{"compound": "AlRuO4", "space_group": "P21/c", "method": "r²SCAN shifted to the HSE06 gap", "589 nm index of refraction with vibration direction approximately normal to (100)": 3.37, "refractive index n along [010] at λ = 589 nm": 4.66, "RI at 589 nm (7° from the c axis)": 4.78}